Formula; Case; Functional; Remark; Result
bare Ru(0001); "reaction HfCp2Cl2 → Hf(C5H5)2Cl* + Cl* (HfCp2Cl2 = dichlorobis(cyclopentadienyl)hafnium) at a full inhibitor layer of aniline (bound by aniline → C6H6N* + ½ H2; 1.9 per nm²), less one molecule per cell,, 1.57 nm² cell, gas at 10 Pa"; transition-state theory on r2SCAN+rVV10; "not checked against measurements; an unconfirmed saddle; with estimated vibrations"; "Arrhenius activation energy of the surface reaction starting from the adsorbed state at 250 °C 0.06 eV; log10(A / s⁻¹) for the reaction from the adsorbed state at 250 °C 13.1; log10(k/s⁻¹) from the adsorbed state at 250 °C 12.5; log10(k_rev/s⁻¹) at 250 °C 6.9; log10 of the reaction probability per surface collision at 250 °C 0.0"
hydroxylated monoclinic ZrO2(-111) with 4.5 bridging OH nm⁻²; "reaction O-H* + MoCl5 → O-MoCl4* + HCl at a full inhibitor layer of bis(dimethylamino)dimethylsilane (bound by SiMe2(NMe2)2 + H* → SiC4H12N* + C2H7N; 2.3 per nm²), 1.33 nm² periodic slab, gas held at 10 Pa"; transition-state theory on optB88-vdW//r2SCAN+rVV10; "not checked against measurements; a structure isn't fully relaxed; from a constrained structure, not a true saddle; the reference layer relaxed to a lower form; with estimated vibrations"; "Arrhenius activation energy of the surface reaction starting from the adsorbed state at 400 °C 3.40 eV; log10(k/s⁻¹) from the adsorbed state at 400 °C -13.0; log10 of the reaction probability per surface collision at 400 °C -26.4"
amorphous SiO2 bearing 4.1 fluorine atoms per square nanometer; reaction F* + HfCl4 → Cl* + HfFCl3, 1.45 nm² periodic slab, gas held at 10 Pa; transition-state theory on r2SCAN+rVV10; "this method missed its lab check on sticking probabilities; an unconfirmed saddle; one patch of a glass that a learned potential made; the slab has a lower form; with estimated vibrations"; "Arrhenius activation energy of the surface reaction starting from the adsorbed state at 250 °C 0.97 eV; log10(A / s⁻¹) for the reaction from the adsorbed state at 250 °C 12.2; log10(k/s⁻¹) from the adsorbed state at 250 °C 2.9; log10(k_rev/s⁻¹) at 250 °C 8.2; log10 of the reaction probability per surface collision at 250 °C -8.7"
bare Cu(111); "reaction [C4H9S]* + TaCl5 → Cl* + [C4H9S]TaCl4 at a full inhibitor layer of butanethiol (bound by BuSH → C4H9S* + ½ H2; 6.1 per nm²), 1.48 nm² cell, gas at 10 Pa"; transition-state theory on optB88-vdW//r2SCAN+rVV10; "not checked against measurements; from a constrained structure, not a true saddle; the top may be a constrained point on the way into the layer; with estimated vibrations"; "Arrhenius activation energy of the surface reaction starting from the adsorbed state at 400 °C 4.67 eV; log10(k/s⁻¹) from the adsorbed state at 400 °C -22.2; log10 of the reaction probability per surface collision at 400 °C -35.0"